Al4CuCo3 (space group #123) / r²SCAN / bulk elastic modulus 165 GPa
Ca3Ag2In (space group P4/mmm) / r²SCAN / λ at the reflectance dip 420 nm / reflectance at the local minimum of the reflection spectrum 47 %
K2CaSnBr6 (space group R3) / HSE / calculated E_g (direct) 4.11 eV / calculated band gap with SOC 3.96 eV / calculated direct band gap with SOC 4.01 eV
Y2Ru2Ir3B4 (space group Fmmm) / r²SCAN / Bader partial charge averaged over Y sites 1.80 e / Bader partial charge averaged over Ru sites -0.23 e / Bader partial charge averaged over Ir sites -0.98 e / Bader partial charge averaged over B sites -0.05 e